First-principles data

formula & system & method & remark & result \\
\hline
interface-near V_Ge in pseudomorphically strained Ge on Si(001) & 8.0 Å into the Ge from interface 1, at a site bonded to 4 Ge & HSE06 & one site in one model; this method missed its lab check & isotropic Ge-73 hyperfine coupling of the atom with the most spin (charge state -1) -217.1 MHz \\
normal Ge-Ge bond near the interface between nitrided GeO2 and Ge(001) & 1.1 Å into the Ge from interface 2, at a site bonded to 3 Ge + 1 N & HSE06 & one site in one model; its rebonding leaves an atom further out short of a bond; this method missed its lab check & isotropic Ge-73 hyperfine coupling of the atom with the most spin (charge state +1) -367.2 MHz \\